Calculated properties

* interstitial O at the Si-terminated CoSi2(111)–Ta-terminated WC-type TaN(0001) coincidence boundary, one solute atom per 0.86 nm², matched at 7:12 surface cells, rotated by 10.9°, TaN strained by -2.2% and -2.2%: r2SCAN (remark: not checked against measurements; an idealized interface, with no sites tried inside the TaN; the conductor would break within itself first) fracture-surface segregation energy of an interstitial solute relative to bulk CoSi2, solute on the CoSi2 side (negative if bound) -1.56 eV